Calculated properties

Task: estimate the PBEsol result for CoPd2Ni [R3m].
Answer: mean density of states in a window of roughly ±0.2 eV centred on E_F 1.294 states/eV per atom, spin polarization around the Fermi energy -72.62 % and maximum site-projected spin moment 1.971 μB

Task: estimate the PBEsol result for the (001) surface of Sb5Se8 [F-43m] (17.5 Å film) (remark: doubtful: the cells may differ in a second way, such as a distortion that only some of them made, so their differences needn't come from the stated change).
Answer: γ_surf 0.13 J/m^2

Task: estimate the mBEEF result for tetragonal HfPdNi(110) [I4mm] (slab thickness = 9.3 Å).
Answer: theoretical electronic band gap 0.00 eV

Task: estimate the HSE06 result for orthorhombic Pb2CdS3(100) [Imm2] (slab thickness = 4.2 Å).
Answer: electron affinity 3.03 eV

Q: What does HISS give for Tl2ReCl6 [Fm-3m] (remark: not the ground state)?
A: The total magnetic moment per atom is 0.33 Bohr magnetons per atom.

Task: estimate the SG4 result for rhombohedral Mg4Au3In [R-3m] (remark: doubtful: it includes the strain energy of another functional's geometry).
Answer: E_f -0.44 eV/atom

Q: What does r2SCAN give for hexagonal Cu2Si(10-10) [P-62m] (slab thickness = 4.0 Å)?
A: The γ_surf is 1.28 J/m^2.

Task: estimate the MS1 result for N substituting for O in Rb3WO3F3 [R3] (1 in 9) (remark: doubtful: differences from other cells or methods may come from unequal k-meshes, smearings or other settings).
Answer: maximum site-projected spin moment 0.512 μB

Q: What does PET-OMat-S (machine-learned potential) give for monoclinic Sc6As2S(110) [C2/m] (slab thickness = 10.6 Å)?
A: The γ_surf is 1.26 J/m^2.

Q: What does PBEsol give for a substitutional bromine impurity at the iodine site (Br_I) (site 2 of 2) in a sheet of Bi2SSeI2 (sublattice concentration 1/12) (remark: doubtful)?
A: The electron affinity is 4.48 eV.

Q: What does SevenNet-l3i5 (machine-learned potential) give for P substituting for N (site 2 of 6) in Hf6ZrCN6 [Cm] (1 in 18)?
A: The ΔE_sub is 2.11 eV.

Task: estimate the HSE06 result for a neutral rubidium vacancy (V_Rb) (8-fold site) in triclinic Rb2AgAsS4 [P-1] (periodic cell with 32 atoms).
Answer: theoretical largest energy gap near the Fermi level 2.599 eV and theoretical energy of the lowest unoccupied state relative to the highest occupied state 0.000 eV

Q: What does optB88-vdW give for hexagonal LaPtPdIn(11-20) [P-6m2] (slab thickness = 9.2 Å)?
A: The theoretical electronic band gap is 0.00 eV.

Task: estimate the r2SCAN result for rhombohedral Pb4SnSe4Te [R-3m].
Answer: mean atomic volume 30.1 Å³ per atom

Task: estimate the r2SCAN result for Ca2Ir2Ga [Immm].
Answer: length of lattice vector a 4.027 Å, cell length b 5.673 Å, unit-cell parameter c 8.958 Å, density 8.671 g/cm³, mean distance to the closest neighbouring atom 2.728 Å and minimum interatomic distance 2.542 Å

Task: estimate the LDA+U+SOC result for an isolated sheet of UO2F2.
Answer: electron affinity 5.69 eV

Task: estimate the HSE06 result for the (110) surface of TiMoC [I41md] (6.0 Å film).
Answer: theoretical electronic band gap 0.00 eV

Task: estimate the HISS result for monoclinic Cr2MnZnF8(100) [C2/m] (slab thickness = 10.2 Å) (remark: not the ground state).
Answer: electron affinity 2.52 eV

Task: estimate the r2SCAN result for Si substituting for Au in L10 AuCu [P4/mmm] (1 in 16).
Answer: ΔE_sub 0.41 eV

Task: estimate the r²SCAN+rVV10 result for a neutral aluminum vacancy (V_Al) in tetragonal FeAlO4 [I41md] (36-atom supercell, elemental reference states) (remark: not the ground state).
Answer: energy of formation 12.75 eV

Task: estimate the MACE-MPA-0 (machine-learned potential) result for a neutral O vacancy (5-fold site) in Mg6AlO8 [Fm-3m] (60-atom cell, from the pure elements).
Answer: energy of formation -0.06 eV

Task: estimate the PBEsol result for a substitutional nickel impurity at the iron site (Ni_Fe) (site 5 of 5) in rhombohedral Mn2Fe5Co [R3m] (x_Ni = 5%) (remark: doubtful).
Answer: spin polarization around the Fermi energy -0.21 % and maximum site-projected spin moment 1.875 μB

Q: What does PET-MAD-S 1.6 (machine-learned potential) give for SrMg6La5 [Immm]?
A: The min. optical phonon freq. at Γ (imag. as negative) is 40.42 cm⁻¹.

Task: estimate the r2SCAN result for O substituting for N (site 2 of 4) in TaNb7N4 [P3m1] (1 in 16).
Answer: mean density of states in a window of roughly ±0.4 eV centred on E_F 0.449 states/eV per atom